DFT results

compound	space group	case	theory	remark	result
La on Si's site near the interface of nitrided SiO2 on the polar faces of 4H-SiC	-	2.9 Å into the 4H-SiC from interface 1, the Si face, (0001), of 4H-SiC against nitrided SiO2	r²SCAN	one site in one model; shallow levels aren't counted	stable charge state in the p-type limit (EF at the top of the 4H-SiC valence band) 1 e; stable charge state at the CBM of 4H-SiC -1 e
Nb(110) with 0.8 F per nm² on its terrace	-	etch step *NbF3 + *F → NbF4(g) (the Nb is an adatom, and takes F from the terrace), 1.23 nm² cell	transition-state theory on rev-vdW-DF2//r2SCAN+rVV10	not checked against measurements; a higher saddle may lie on the way; the products lie above the transition state	base-10 logarithm of the rate constant over the barrier, in s⁻¹, at 25 °C 8.3; base-10 logarithm of the rate constant over the barrier, in s⁻¹, at 250 °C 10.4; base-10 logarithm of the rate constant over the barrier, in s⁻¹, at 600 °C 11.5
a-ZrF4	-	reaction Zr* + 4 F* + 2 PMe3(g) → Zr vacancy + ZrF4(PMe3)2(g) at a top Zr atom (originally bonded to 6 F), 1.39 nm² cell	RPBE//r2SCAN+rVV10	not checked against measurements; one site of one small amorphous model	overall reaction energy per atom removed 0.68 eV
interstitial B at the coincidence interface of tetragonal MoSi2(110) with O-terminated α-quartz SiO2(0001)	-	one solute atom per 1.59 nm², matched at 9:7 surface cells, rotated by 19°, SiO2 strained by 4.4% and 4%	RPBE	the same calculation in r2SCAN missed its lab check; an idealized interface, with no sites tried inside the SiO2; the partner has distorted; the conductor would break within itself first; the fracture surfaces are metastable; the bare oxygen-rich face may have a lower form	solute-induced change in the work of separation per solute atom in the Rice-Wang model, solute on the MoSi2 side after fracture (negative = embrittling) -0.28 eV
(0001) face of beta-Si3N4 carrying 6.0 NH2 sites and 6.0 NH sites per nm²	-	band of the scissor of NH2 bonded to Si (one mode per cell) at the reacting site before the step N-HfCl2(NH2)* + NH3 → N-HfCl(NH2)2* + HCl (earlier: HfCl4 binds at N-H and loses Cl as HCl, then NH3 replaces the grafted group's Cl with NH2, releasing HCl), 1.5 nm² cell	GGA-PBEsol	not checked against measurements	IIR per cell (E ⊥ surface) 20 km/mol
titanium interstitial in hydrogenated silicon nitride glass (SiN:H), 20 at.% hydrogen	-	mean over cells' lowest sites	DD-PBE0 on r2SCAN geometries	not checked against measurements; the glass is a bond-switching model	(4+/3+) defect level above the top of the valence band 0.23 eV; (3+/+) defect level above the top of the valence band 1.82 eV
bulk crystalline FeCl2	C2/m	etch reaction FeCl2(s) + CH3CN(g) → FeCl2(CH3CN)(g)	HSE06-D3(BJ)//r2SCAN+rVV10	only r2SCAN+rVV10 has a lab check's verdict	overall reaction energy per atom removed 1.29 eV
amorphous oxide of In and Ga in the atomic ratio 1:5	-	O atom (neighbours Ga at 1.83 Å (which has 4 O), Ga at 2.01 Å (5 O), In at 2.24 Å (5 O); 3.27 Å from the defect) at an O vacancy (charge 0; the missing O was bonded to 2 In and 2 Ga; nearest metals In at 2.0 Å, In at 2.0 Å, Ga at 2.1 Å, Ga at 2.5 Å and Ga at 3.1 Å), 1 eV broadening, energy scale calibrated to ZnO's measured peak	r2SCAN with half a core hole	such values missed their lab check; a learned potential made the glass	oxygen K-edge XAS onset (0.25 Mb cross-section threshold) 531.74 eV; normalized first moment of the O K-edge XAS spectrum over 528–548 eV 538.72 eV; oxygen K-edge absorption peak energy (1st of 2 peaks) 534.4 eV; photon energy of O K-edge absorption peak 2 of 2 540.3 eV